Simulation summary

Compound; Space group; Case; Functional; Remark; Surface energy [J/m²]
In2SnSe; #122; (110)-oriented surface, t_film = 6.7 Å; WC; doubtful: it includes the strain energy of another functional's geometry; 0.43